trigonal ditungsten carbide (W₂C) (P3̄1m), vacancy-mediated migration of iridium, substitutional on the W site, paired with a W vacancy, chemical potentials limited by the elemental phases or spontaneous vacancy formation, competing compounds neglected | RPBE on r2SCAN geometries (remark: the same calculation in r2SCAN missed its lab check; diffusion in real samples may be far faster) | activation energy of diffusion with equilibrium vacancies (W-rich) 3.83 eV | activation energy of diffusion with equilibrium vacancies (C-rich) 3.78 eV
tetragonal Ti₂CN (I4₁/amd), vacancy-mediated migration of tantalum, ordered-alloy cell, substitutional defect at Ti as a complex with a Ti monovacancy | PBEsol on r2SCAN geometries (remark: the same calculation in r2SCAN missed its lab check; diffusion in real samples may be far faster) | activation energy of diffusion with equilibrium vacancies (against bulk Ti) 10.77 eV